- In5P2Sb3 in Immm, no. 71: SevenNet-l3i5 (machine-learned potential) formation enthalpy 0.00 eV per atom
- Cu4TiGeSe6 in Cm: SevenNet-0 (machine-learned potential) bulk modulus 56 GPa